Calculated properties

Compound; Case; Method; Remark; Initial-state O 1s core-level shift (CLS) from the mean O binding energy in the defect-free film [eV]; Initial-state ΔBE(O 1s) vs. the same atom without the defect [eV]
amorphous InGaZnO4 of low density (4.75 g/cm³); "O atom (bonded to 1 Ga and 2 Zn; to 1 In, 1 Ga and 1 Zn without the defect; 2.50 Å from the defect) at interstitial H (charge -1; as a hydroxyl; nearest metals Zn at 2.4 Å, In at 2.6 Å, In at 2.6 Å, In at 2.9 Å and Zn at 3.2 Å)"; r2SCAN meta-GGA; "not checked against measurements; a learned potential made the glass; it may ionize in a larger cell; metals trap two of the electrons, and in HSE06 such forms are almost never as stable as charge +1; without the cell's charged background, about 0.2 eV higher per unit of positive charge; with the core hole its sign may differ"; -0.53; 0.09